When the band of the Al-C stretch of CH3 bonded to Al (one mode per cell) at the reacting site after the step AlMe2(OiPr) → AlMe(OiPr)* + Me* on bare Ru(0001) (1.0 nm² cell) is calculated with rev-vdW-DF2 (remark: such values missed their lab check in r2SCAN+rVV10; the product may have lower forms), the harmonic frequency ω is 629 cm-1.
When the etch step (*Ge)GeF3 + HCl(g) → *GeH + GeClF3(g) (HCl breaking the last Ge-Ge back bond; once the site has reacted with 2 HF) on Ge(111), with one H on each top Ge atom (1.25 nm² cell) is calculated with RPBE//r2SCAN+rVV10 (remark: r2SCAN+rVV10 missed its lab check on barriers; may include the relief of strain in an etched pit), the backward barrier from the surface-bound products is 1.59 eV.
When Sb(N(CH3)2)3 + CH3 → Sb(CH3NCH2)(N(CH3)2)2 + CH4 in the gas phase is calculated with PW6B95-D3(BJ)//ωB97X-D3(BJ), the 298 K reaction enthalpy is -70.6 kJ mol⁻¹.
When W at the Σ13 (431)[-111] STGB in fcc Cu (one solute atom per 0.98 nm²) is calculated with RPBE (remark: the same calculation in r2SCAN missed its lab check), the minimum segregation energy over all sites, relative to a substitutional site in bulk Cu (negative if bound) is -0.26 eV.